Cl8Na2Ti3 (C2/m) / r2SCAN+U / nearest neighbours (Ti–Cl) 2.56 Å / nearest neighbours (Na–Cl) 2.80 Å